Task: estimate the rev-vdW-DF2 result for Cl replacing one Si atom at a depth of 0.6 Å in Ni-terminated δ-Ni<sub>2</sub>Si(100) (axes b < a < c, Cl relaxes off the site).
Answer: height of Cl above the clean surface's top atoms 0.71 Å, displacement of Cl from the lattice site 1.32 Å, distance from Cl to the nearest Ni 2.30 Å, Bader charge of Cl -0.51 e and largest displacement of a host atom 0.21 Å

Q: What does DFT-r2SCAN give for an H atom (of a hydroxyl; nearest O at 0.984 and 1.73 Å; its O has Zn at 1.96 Å (which has 4 O), In at 2.30 Å (5 O), In at 2.49 Å (7 O)) at interstitial H (charge -1; as a hydroxyl; nearest metals In at 2.3 Å, Zn at 2.3 Å, In at 2.4 Å, In at 2.5 Å and In at 2.9 Å) in amorphous ternary oxide containing indium and zinc in a mole ratio of 2 to 1 (remark: such values missed their lab check, which had only other elements; a learned potential made the glass; it may ionize in a larger cell; metals trap two of the electrons, and in HSE06 such forms are almost never as stable as charge +1; includes a lasting rearrangement of the glass)?
A: The quadrupole coupling C_Q of ²H is 0.229 MHz and the field-gradient asymmetry η is 0.05.

Task: estimate the ωB97M-V//r²SCAN+rVV10 result for the reaction AlH* + F* + SiH4(g) → AlH2* + SiH3F(g) at a top Al atom (originally bonded to 5 F) on 5-fold site of α-AlF<sub>3</sub>(01-12) (1.92 nm² cell) (remark: not checked against measurements; a state may be metastable).
Answer: reaction energy of the ligand's uptake 1.15 eV

Task: estimate the PBEsol on rescaled r²SCAN geometries result for Cl trapped at a vacancy of Al in CuAl2 in I4/mcm (Cl next to 4 Al and 2 Cu) (remark: not checked against measurements).
Answer: binding energy of interstitial Cl to the vacancy (positive if they attract, without zero-point energy) 1.60 eV and binding energy of interstitial Cl to the vacancy (positive if they attract, with zero-point energy from r2SCAN) 1.61 eV

Q: What does HSE06 on r²SCAN geometries give for a Ga atom (neighbours O at 1.84, 1.84, 1.84 and 1.88 Å; nearest metal In at 2.94 Å; 4.23 Å from the defect) at an O vacancy holding one H (charge 0; as H on metal; the missing O was bonded to 2 In and 1 Ga; nearest metals Ga at 1.8 Å, In at 2.2 Å, In at 2.4 Å, Ga at 3.3 Å and Zn at 3.3 Å) in low-density amorphous InGaZnO<sub>4</sub> (4.75 g/cm³) (remark: a learned potential made the glass; it may ionize in a larger cell; this form is never the stable one in HSE06)?
A: The net s spin on the atom (in its PAW sphere) is 0.012 electrons, the net p spin on the atom (in its PAW sphere) is 0.010 electrons and the net d spin on the atom (in its PAW sphere) is 0.001 electrons.

Q: What does r²SCAN+rVV10 give for a surface O atom (bonded to 3 La; 2.8 Å below the surface's top heavy atom; one of 2 alike) of fluorinated hexagonal La2O3(0001), with 15.0 F per nm² (remark: one of several forms of this termination; the surface is metastable, as it has a lower form)?
A: The shortest bond length O-La is 2.33 Å and the longest bond length O-La is 2.42 Å.

Task: estimate the optB88-vdW//rev-vdW-DF2 result for the reaction Al(N(CH3)2)(C2H5)* → Al(N(CH3)2)* + C2H5* on Al-terminated γ-TiAl(110) (remark: this method puts whole depositions too far uphill).
Answer: reaction energy (each species adsorbed separately) 0.82 eV

Task: estimate the scalar-relativistic r²SCAN result for an isolated pair of neutral Ga and In atoms (lowest electronic state found, spin-unrestricted).
Answer: expectation value of S² (2.2 Å apart) 2.01 and expectation value of S² (2.4 Å apart) 2.01

Q: What does rev-vdW-DF2 give for the band of the Si-H stretch of SiH bonded to two Cl and Ge (one mode per cell) at the reacting site after the step SiH2Cl2(g) → SiHCl2* + H* (at neighbouring atoms of two dimers in one row (bare Ge and bare Ge)) on bare Si(001) slab with the (2×1) reconstruction (2.4 nm² cell) (remark: the product may have lower forms)?
A: The harmonic wavenumber is 2150 cm-1.

Task: estimate the RPBE on rescaled rev-vdW-DF2 geometries result for Pt substituting for one Nb atom at a depth of 1.2 Å in Si-terminated NbSi<sub>2</sub>(10-12) (remark: the same calculation in rev-vdW-DF2 missed its lab check on pure metals).
Answer: substitution energy (Pt taken from solid Pt, Nb returned to solid Nb) 0.14 eV and segregation energy (from the like site 4.1 Å deep, negative if this site is favored) -1.30 eV

Task: estimate the ωB97M-V//ωB97X-D3(BJ) result for gaseous MoCp(allyl)(CO)2 (name: (allyl)dicarbonyl(cyclopentadienyl)molybdenum) (remark: not checked against measurements).
Answer: vertical ionization energy 7.06 eV, adiabatic ionization energy 6.66 eV, adiabatic electron affinity (the anion is rearranged) 0.25 eV and anion vertical detachment energy (the anion is rearranged) 2.33 eV

Task: estimate the B2GP-PLYP-D3(BJ)//ωB97X-D3(BJ) result for the gas-phase dissociative ionization e⁻ + GeBrI → GeBr⁺ + I + 2 e⁻ (remark: not checked against measurements).
Answer: thermochemical threshold energy at 0 K 10.03 eV